First-principles data

- 2H-WSe2 [P63/mmc], biaxial ε∥ = +3.6%, (0001) plane: PET-OMat-S+D3(BJ) (machine-learned potential) strain energy Es 33.70 meV atom⁻¹, mean in-plane stress (negative in compression) 7.180 GPa
- Sb2Se3 [Pnma], +2.25% biaxial strain in the (100) plane, other dimensions held: PET-OMat-S+D3(BJ) (machine-learned potential) strain energy Es 7.250 meV atom⁻¹, mean in-plane stress (negative in compression) 1.811 GPa
- In1 N3 Si1 Zn1 [Cc], biaxial ε∥ = +2.4%, (001) plane: MACE-MPA-0 (machine-learned potential) strain energy Es 13.08 meV atom⁻¹, mean in-plane stress (negative in compression) 6.780 GPa
- MgZn4O5 [R3m], -2% biaxial strain in the (10-10) plane: rigid-ion Morse (force field) strain energy Es 5.058 meV atom⁻¹, mean in-plane stress (negative in compression) -3.424 GPa
- ordered Sc0.5In0.5N [R-3m], biaxial ε∥ = +3%, (10-10) plane: PBE strain energy Es 23.16 meV atom⁻¹, mean in-plane stress (negative in compression) 9.296 GPa
- Hf1 O8 Sn3 [C222], (001) in-plane biaxial strain of -2.25%, no out-of-plane cell relaxation: PBEsol strain energy Es 16.43 meV atom⁻¹, mean in-plane stress (negative in compression) -8.405 GPa
- CuPt-ordered InP0.5As0.5, -1% [0001] uniaxial strain: GFN1-xTB (tight binding) strain energy Es 0.578 meV atom⁻¹, tension-positive uniaxial stress -0.679 GPa
- Ge1 N2 O1 Si1 [Cm], biaxial ε∥ = -1.5%, (001) plane: PBEsol strain energy Es 5.184 meV atom⁻¹, mean in-plane stress (negative in compression) -3.961 GPa
- PdAuSn6Bi2 [P2], +2.4% biaxial strain in the (100) plane: PBEsol strain energy Es 6.842 meV atom⁻¹, mean in-plane stress (negative in compression) 1.818 GPa
- Ni1 Te4 V1 [P21/m], +1.2% [010] uniaxial strain: MACE-MPA-0 (machine-learned potential) strain energy Es 0.367 meV atom⁻¹, tension-positive uniaxial stress 0.387 GPa
- Cl6 Cr1 V1, 2D form, uniaxial ΔL/L0 = -1% along the in-plane direction orthogonal to a shortest lattice vector: PET-OMat-S (machine-learned potential) strain energy Es 0.350 meV atom⁻¹, uniaxial stress as force per unit width (positive for tension) -0.286 N/m
- SnSSe [P21/m], +1.6% biaxial strain in the (100) plane: MACE-MPA-0+D3(BJ) (machine-learned potential) strain energy Es 5.151 meV atom⁻¹, mean in-plane stress (negative in compression) 2.084 GPa
- Hf3NbO8 [P-4m2], +0.8% biaxial strain in the (110) plane: PET-MAD-S 1.6 (machine-learned potential) strain energy Es 1.749 meV atom⁻¹, mean in-plane stress (negative in compression) 3.256 GPa
- Hf4 N7 Nb1 Zr2 [C2/m], +3% uniaxial deformation along [001], cell otherwise fixed: MACE-MPA-0 (machine-learned potential) strain energy Es 12.87 meV atom⁻¹, tension-positive uniaxial stress 11.25 GPa
- Ba2 O6 Sn1 Ti1 [Fm-3m], biaxial ε∥ = +1%, (001) plane: rigid-ion Morse (force field) strain energy Es 1.956 meV atom⁻¹, mean in-plane stress (negative in compression) 2.301 GPa
- Pb3 S1 Te2 [I4/mmm], biaxial ε∥ = -0.8%, (001) plane: PET-OMat-S (machine-learned potential) strain energy Es 1.417 meV atom⁻¹, mean in-plane stress (negative in compression) -0.883 GPa